## Ta2PtPd intermetallic in #65
HISS results
electronic density of states near the Fermi level (within about 0.2 eV): 0.456 states/eV per atom
average v_F: 6.936 10⁵ m/s

## Mg2NbAg3 intermetallic in #123
AM05 results
cell volume per atom: 17.3 A^3/atom

## vanadium iridium carbide (V2IrC) in #166
PBEsol results
product of resistivity and electron mean free path, averaged over directions: 7.708 10⁻¹⁶ Ω m²
product of resistivity and electron mean free path in the ab plane: 6.007 10⁻¹⁶ Ω m²
(ρλ)_c: 17.78 10⁻¹⁶ Ω m²
ν (Hill average): 0.286
longitudinal sound speed in the polycrystalline material: 6.590 km s⁻¹
transverse wave speed c_T in a polycrystalline solid: 3.605 km s⁻¹

## Cd2BeZnS2Se2 in #6
r2SCAN results
average high-frequency dielectric constant: 5.731
polarization-averaged long-wavelength refractive index: 2.394

## Y3InN in Pm-3m, on the lattice of Sc3InN
PBEsol results
remark: without LO-TO splitting
highest optical phonon frequency at Γ: 603 cm⁻¹

## TeP2O6F2 in #147, -1% biaxial strain in the (0001) plane
HSE06+BSE results
lowest direct exciton binding energy: 1.047 eV
spectral position of the lowest-energy bright exciton: 4.177 eV
refractive index n at 589 nm with electron-hole interaction: 1.924

## hafnium lead nitride (Hf2PbN) in #194
SevenNet-0 (machine-learned potential) results
lowest q = 0 optical phonon frequency ν_opt (minus sign if imaginary): 28.37 cm⁻¹

## Ta3Zr3CN2 in P3m1
PET-OMAD-S (machine-learned potential) results
elastic stiffness constant C44: 71.34 GPa
ν (Hill average): 0.307
longitudinal sound speed in the polycrystalline material: 5.272 km s⁻¹
transverse wave speed c_T in a polycrystalline solid: 2.780 km s⁻¹
Debye temperature from elastic constants: 379.3 K

## ScIn3Se4Te2 in Cm
r2SCAN+D3(BJ) results
formation energy: -0.86 eV atom⁻¹

## CdZn4S3Te2 in #160
r2SCAN+rVV10+SOC results
cell volume per atom: 23.9 A^3/atom

## Li2TeI6 in R-3
PET-OMat-S+D3(BJ) (machine-learned potential) results
lowest q = 0 optical phonon frequency ν_opt (minus sign if imaginary): 54.62 cm⁻¹

## calcium yttrium indium sulfide (CaY2InS) in #123
MS0 results
cell volume per atom: 28.4 A^3/atom

## chalcopyrite ZnSnAs2, -2.4% uniaxial strain along [001], other dimensions held
M08-SO results
calculated energy band gap: 2.02 eV
observed: unstrained ZnSnAs2 (I-42d): band gap 0.7 eV

## Hf3Pd in P4/mmm
HSE06 results
bulk modulus: 122 GPa

## Hf2TiRh intermetallic in #123, on the lattice of Hf2ZrRh
PBEsol results
electronic density of states near the Fermi level (within about 0.2 eV): 1.270 states/eV per atom

## InAl4N3As2 in #160
PBEsol results
electronic density of states near the Fermi level (within about 0.2 eV): 0.158 states/eV per atom